Computed values

Compound & Space group & Theory & Remark & Energy of mixing from KLuTe2 and KYTe2 in the R-3m structure [meV/atom] \\
\hline
K3 Lu1 Te6 Y2 & C2/m & WC & doubtful: it includes the strain energy of another functional's geometry & 0.442 \\